Calculated properties

PBE predicts that orthorhombic WMo [Cmmm] has a volume per atom of 16.0 Å³/atom.
PET-MAD-S 1.6 (machine-learned potential) predicts that rhombohedral Ti7CN6 [R-3m] has a volume per atom of 9.6 Å³/atom.
r2SCAN+rVV10 predicts that monoclinic Mo4S4Se3Te [Pm] has a volume per atom of 20.1 Å³/atom.
PBE predicts that orthorhombic SnSeO5 [Pnma] has a volume per atom of 17.0 Å³/atom.